crystal; case; theory; shortest P-N distance (center to ligand) [Å]; longest P-N distance (center to ligand) [Å]; P-O distance [Å]; N-P-N angle [degrees]; smallest N-P-O angle [degrees]; largest N-P-O angle [degrees]
gaseous P(NEt2)2(OH); name: bis(diethylamino)(hydroxy)phosphine; ωB97X-D3(BJ); 1.672; 1.709; 1.665; 100; 94; 105